First-principles data

Q: What does r2SCAN give for LaY2Pd4Ga2 (C2/m)?
A: The reflectance (450 nm) is 39 %, the reflectance (550 nm) is 51 %, the reflectance (633 nm) is 59 % and the reflectance (650 nm) is 60 %.

Task: estimate the r2SCAN result for Ga2Sr2Ge (C2/m).
Answer: reflectance (450 nm) 44 %, reflectance (550 nm) 47 %, reflectance (633 nm) 48 % and reflectance (650 nm) 48 %

Task: estimate the r2SCAN result for Ba2Pd6BiAs (R-3m).
Answer: reflectance (450 nm) 45 %, reflectance (550 nm) 51 %, reflectance (633 nm) 50 % and reflectance (650 nm) 49 %

Task: estimate the r2SCAN result for Ca3Zn3Al (C2/m).
Answer: reflectance (450 nm) 58 %, reflectance (550 nm) 64 %, reflectance (633 nm) 68 % and reflectance (650 nm) 68 %

Q: What does r2SCAN give for Sn2InAuBa (Imm2)?
A: The reflectance (450 nm) is 60 %, the reflectance (550 nm) is 58 %, the reflectance (633 nm) is 56 % and the reflectance (650 nm) is 56 %.

Q: What does r2SCAN give for InPdTi4 (P4/mmm)?
A: The reflectance (450 nm) is 50 %, the reflectance (550 nm) is 56 %, the reflectance (633 nm) is 61 % and the reflectance (650 nm) is 61 %.

Task: estimate the r2SCAN result for CaLaNiCu (Amm2).
Answer: reflectance (450 nm) 53 %, reflectance (550 nm) 56 %, reflectance (633 nm) 54 % and reflectance (650 nm) 55 %

Task: estimate the r2SCAN result for Zr2MgY (P4mm).
Answer: reflectance (450 nm) 55 %, reflectance (550 nm) 61 %, reflectance (633 nm) 60 % and reflectance (650 nm) 61 %